First-principles data

PBEsol predicts that the (110) facet of potassium bisulfide (KHS) (space group Pmc21, orthorhombic) (4.1 Å thick film) has an electron affinity of 1.3 eV. HSE06 gives Y substituting for La in Ba2LaRuO6 (space group R-3) (1 in 4) (remark: not the ground state) a calculated widest gap near the Fermi level of 2.114 eV, a calculated gap between filled and empty levels of 2.114 eV, a net spin moment of the cell of 12 μB and a largest spin moment on one atom of 1.904 μB. PBEsol predicts that RuAgF6 (space group P-31c, trigonal) has a lattice constant a of 5.264 Å and a lattice constant c of 10.02 Å. r²SCAN gives Nb on the Sc site (Nb(Sc)) (next to 12 Al, 1 La and 3 Sc) in LaSc3Al8 (space group P3m1, trigonal) (1-in-9 replacement) a lattice constant a of 5.404 Å, a lattice constant c of 8.984 Å, a mean distance from the doped site to its 16 nearest neighbours of 3.156 Å and a change in volume per atom of -1.210 %. HSE06 gives ScCuOS (space group P4/nmm) (remark: doubtful: the cells may differ in a second way, such as a distortion that only some of them made, so their differences needn't come from the stated change) a calculated band gap of 2.8 eV. DD-r²SCANH predicts that Pt on the Ag site (Pt(Ag)) in silver tricyanomethanide (AgC4N3) (space group Ima2, orthorhombic) (1-in-6 replacement) (remark: doubtful) has a calculated widest gap near the Fermi level of 3.623 eV. HISS predicts that GaAl3P3Bi (space group R3m, rhombohedral) has a calculated band gap of 1.1 eV. HISS gives Na on the Ca site (Na(Ca)) in CaMgAsO4F (space group C2/c, monoclinic) (1-in-4 replacement) a calculated widest gap near the Fermi level of 4.659 eV, a calculated gap between filled and empty levels of 2.555 eV, a net spin moment of the cell of 1 μB and a largest spin moment on one atom of 0.450 μB. r²SCAN+D3(BJ) predicts that a neutral C vacancy (V(C)) in Sc3PtC (space group Imma, orthorhombic) (30 atoms/cell) has a density of states within about 0.4 eV of the Fermi level of 0.813 states/eV per atom. HSE03 predicts that Ti2SnN(11-20) surface (space group P63/mmc, hexagonal) (7.8 Å thick film) has a density of states within about 0.2 eV of the Fermi level of 0.418 states/eV per atom. HSE12 gives TiTa2NbMo4(11-20) surface (space group R-3m, rhombohedral) (4.5 Å thick film) a work function of 4.6 eV. evGW0@r²SCAN gives Ir on the Ni site (Ir(Ni)) in 2H-barium nickelate (space group P63/mmc, hexagonal) (1-in-6 replacement) a calculated widest gap near the Fermi level of 1.591 eV and a calculated gap between filled and empty levels of 1.591 eV. HSE06 predicts that Sc6Zn5Si (space group Cmmm, orthorhombic) has a density of states within about 0.4 eV of the Fermi level of 0.495 states/eV per atom. r²SCAN+rVV10 predicts that MnAlB(010) surface (space group C2/m, monoclinic) (7.3 Å thick film) has a density of states within about 0.2 eV of the Fermi level of 0.373 states/eV per atom, a spin polarisation near the Fermi level of -49.86 % and a largest spin moment on one atom of 2.842 μB. PBEsol gives Se substituting for Al in Al2O3 (space group Pbcn) (1 in 16) a substitution energy of 9.2 eV. TM gives a (0001)-oriented slab of Cr3N2 (approx. thickness 7 Å, C instead of the outermost N) a density of states within about 0.2 eV of the Fermi level of 0.980 states/eV per atom. BEEF-vdW gives Si on the Ga site (Si(Ga)) (next to 4 N) in Ga2NP (space group R3m, rhombohedral) (1-in-16 replacement) a substitution energy of 0.0 eV. MS-B86bl gives Cr on the Li site (Cr(Li)) in lithia (Li2O) (space group Fm-3m, cubic) (1-in-32 replacement) (remark: doubtful: it includes the strain energy of another functional's geometry) a substitution energy of 3.9 eV. optB88-vdW predicts that La4PtNiPd2 (space group Pmm2, orthorhombic) has a density of states within about 0.4 eV of the Fermi level of 0.789 states/eV per atom. r²SCAN predicts that Zr6GeSb2 (space group P-62m, hexagonal) has a formation energy of -0.8 eV/atom. HSE06 gives NbPt8(001) surface (space group I4/mmm, tetragonal) (7.8 Å thick film) a calculated band gap of 0.0 eV. HSE06+D3(BJ) gives HfZrVTe4Se2 (space group P1, triclinic) a calculated band gap of 0.0 eV. HSE06 predicts that the (110) surface of Ba4SrAu (space group P21/m) (10.6 Å film) has a calculated band gap of 0.0 eV. HSE06 gives SrZrSe3 (space group Pnma) a calculated smallest direct gap of 0.813 eV. r²SCAN+SOC gives BaSr4Ca(101) surface (space group P4/mmm, tetragonal) (13.3 Å thick film) (remark: doubtful: it includes the strain energy of another functional's geometry) a surface energy of 0.4 J/m2. PBEsol predicts that Cs2PtF4Cl2(100) surface (space group I4/mmm, tetragonal) (7.0 Å thick film) has a surface energy of 0.1 J/m2. HSE06 predicts that HfNiGa(10-10) surface (space group P-62m, hexagonal) (17.6 Å thick film) has a density of states within about 0.2 eV of the Fermi level of 0.318 states/eV per atom. HSE06+D3(BJ) predicts that a neutral W interstitial (W(i)) in Ta2W3S5Se5 (space group Cm, monoclinic) (30-atom supercell, referenced to the pure elements) (remark: doubtful: it includes the strain energy of another functional's geometry) has a formation energy of 1.3 eV. PBEsol gives Nb8Mo6IrRu (space group Fmmm, orthorhombic) a calculated band gap of 0.0 eV. EV93 predicts that ScZrSnC(10-10) surface (space group P63mc, hexagonal) (11.6 Å thick film) has a work function of 2.9 eV. r²SCAN gives a (100) film of BaMgGa3 (about 14 Å thick, with In for the outermost Ga) a density of states within about 0.2 eV of the Fermi level of 0.417 states/eV per atom. PBEsol gives a neutral Mg vacancy (next to 1 Au, 5 La, 4 Mg and 2 Ni) in Mg4La2NiAu (space group Amm2) (32-atom cell, from the pure elements) a formation energy of 1.7 eV.